DFT results

HSE12 predicts that the (1 0 0) surface plane of AlMo3V3 (space group P-1) (10.2 Å thick) has a mean density of states in a window of roughly ±0.2 eV centred on EF of 0.380 states/eV per atom.
r2SCAN+D3(BJ) predicts that I_Te (site 2 of 5) in Pt4S3Te5 (space group P3m1) (substitution level 1/20) has a cell parameter a of 3.866 angstrom, an average nearest-neighbor distance at the 3-coordinate dopant site of 2.813 angstrom and an atomic volume change ΔΩ/Ω0 of 2.089 %.
r²SCAN gives Sb_Si in hexagonal pentaniobium trisilicide (substitution level 1/12) a cell parameter a of 7.581 angstrom, a lattice parameter c of 5.283 angstrom, an average nearest-neighbor distance at the 11-coordinate dopant site of 2.891 angstrom and an atomic volume change ΔΩ/Ω0 of 1.686 %.
PET-MAD-S 1.6 (machine-learned potential) predicts that SnCd4Se5 (space group I4/mmm) (remark: without LO-TO splitting) has a top zone-centre optical mode of 165 cm⁻¹.
HSE06 predicts that a 2D slab of SrGe2As2 (space group R-3m) (thickness of 3 layers) has a calculated electronic band gap of 0.30 eV.
MS-B86bl predicts that NiPdGe (space group P4/nmm) has a mean density of states in a window of roughly ±0.4 eV centred on EF of 0.221 states/eV per atom.
r²SCAN gives the (311) surface of MoCr (space group Fd-3m) (3.6 Å film) (remark: doubtful) a work function φ of 4.15 eV.
HSE06 predicts that Ir3Ba2O9 (space group I23) has a mean density of states in a window of roughly ±0.4 eV centred on EF of 0.334 states/eV per atom.
HSE06 predicts that the (1 0 0) surface plane of AgZrHf (space group I4mm) (8.0 Å thick) has a mean density of states in a window of roughly ±0.2 eV centred on EF of 0.703 states/eV per atom.
r2SCAN+SOC predicts that InTi2Hf3 (space group Cmmm) has a mean density of states in a window of roughly ±0.2 eV centred on EF of 1.108 states/eV per atom.
BEEF-vdW gives the (110) surface of Zr4TiIn5 (space group P4/mmm) (4.4 Å film) (remark: doubtful: it includes the strain energy of another functional's geometry) a γ_surf of 1.29 J/m^2.
r2SCAN+rVV10 gives Li_Cu (7-fold site) in Cu3SrGe2 (space group P63/mmc) (substitution level 1/18) a mean density of states in a window of roughly ±0.4 eV centred on EF of 0.378 states/eV per atom.
rev-vdW-DF2 gives Pt2Zr2TeS2Se5 (space group Pm) a cell volume per atom of 22.7 Å^3/atom.
HISS gives the (11-20) surface plane of Zn4SSe3 (space group P3m1) (9.8 Å thick) an ionisation energy of 6.78 eV.
SG4 gives Sb substituting for Pb (next to 5 S and 1 Se) in Pb4S3Se (space group Fmm2) (1 in 16) a calculated gap between the highest occupied and lowest unoccupied levels of 0.000 eV.
r2SCAN+SOC gives RbGaBiH (space group P3m1) a ΔHf of -0.33 eV/atom.
r2SCAN+rVV10 gives the (0 0 1) surface plane of CuCo4Se8 (space group F-43m) (4.9 Å thick) a work function φ of 5.13 eV.
SOGGA predicts that the (1 0 0) surface plane of NpOSe (space group P4/nmm) (5.7 Å thick) has a net magnetization of 1.00 Bohr magnetons per atom.
PBEsol gives Ni substituting for Ga in Mo2Ga2C (space group P63/mmc) (1 in 16) a substitution energy E_sub of 1.48 eV.
MS-PBEl predicts that Zn_Fe in FeTa4P (space group P4/mcc) (substitution level 1/4) (remark: doubtful: it includes the strain energy of another functional's geometry) has a substitution energy E_sub of 0.52 eV.
HSE06 gives the (11-20) surface plane of Sr3NBi (space group P63/mmc) (10.9 Å thick) a work function φ of 2.36 eV.
MS-PBEl gives Rh_Sn (q = 0) (next to 5 Ca, 2 Pd, 1 Rh and 4 Sn) in Sn4PdRhCa2 (space group Amm2) (vs. pure elements, 32 atoms/cell) (remark: doubtful: it includes the strain energy of another functional's geometry) a ΔEf of 0.95 eV.
r²SCAN gives CoRu3Ni4Si4 (space group Pm) a mean density of states in a window of roughly ±0.4 eV centred on EF of 0.807 states/eV per atom, a G_Hill of 94.78 GPa, an isotropic Young's modulus in the Voigt–Reuss–Hill (VRH) scheme of 252.4 GPa, an energy relative to the composition-weighted average of CoNiSi and RuNiSi in their Pnma forms of 15.56 meV per atom, a νH of 0.332 and a longitudinal sound velocity vl (polycrystalline) of 6.662 km/s.
PBEsol predicts that the (1 0 0) surface plane of HgK2GeSe4 (space group I-42m) (4.0 Å thick) has an ionisation energy of 5.36 eV.